Computed values

Task: estimate the r2SCAN meta-GGA result for AlGa4N4P in Cm.
Answer: mean Al–neighbor distance (2 nearest neighbors) 1.910 Å and mean Ga–neighbor distance (2 nearest neighbors) 1.976 Å

Task: estimate the r2SCAN meta-GGA result for Al4N3As in Cm.
Answer: mean Al–neighbor distance (2 nearest neighbors) 1.948 Å